Compound & Symmetry & Theory & Formation energy [eV per atom] \\
\hline
BiAl₂O₅ & No. 62 & r2SCAN+rVV10 & -2.50 \\
NdPd₃H₄ & No. 139 & r2SCAN+rVV10 & -0.42 \\
Ti₂GaB₂ & No. 187 & r2SCAN meta-GGA & -0.86 \\
CuC₅ & No. 164 & r2SCAN+rVV10 & 0.02 \\